According to r2SCAN+rVV10, C14H12Cl2OS in P1 has a mean electron mass of 21.00 electron masses. According to r2SCAN meta-GGA, NiSc2Ge2 in C2/m has an elastic constant (C46) of 7.1 GPa. According to r2SCAN meta-GGA, Ta4MgSe8 in P63/mmc has a states at the Fermi level of 0.22 per eV per atom. According to r2SCAN+rVV10, the 121Sb Mössbauer spectrum of SbTeAt in C2/m has an isomer shift against InSb (Sb) of -5.73 mm/s, a quadrupole coupling (Sb) of 6.29 mm/s, a field gradient Vzz (Sb) of -14.3 ×10²¹ V/m² and a field gradient's asymmetry (Sb) of 0.11. According to r2SCAN meta-GGA, Ir3Fe in Pm-3m has a permittivity at 633 nm (ε1) of -23 and a permittivity at 633 nm (ε2) of 46. At the r2SCAN meta-GGA level, Ni9MoSc2 in P4/mmm shows a wavelength (dip in reflectance) of 690 nm and a reflectance (dip in reflectance) of 60 %. At the r2SCAN meta-GGA level, Pt4Ca4Si3 in C2/c shows a states at the Fermi level per eV per atom of its element (Ca 3d) of 0.19, a states at the Fermi level per eV per atom of its element (Pt 5d) of 0.13 and a states at the Fermi level per eV per atom of its element (Si 3p) of 0.27. According to r2SCAN+rVV10, In2ZnCl4 in P21 has a nearest neighbours (Zn–Cl) of 2.24 Å and a nearest neighbours (In–Cl) of 2.99 Å.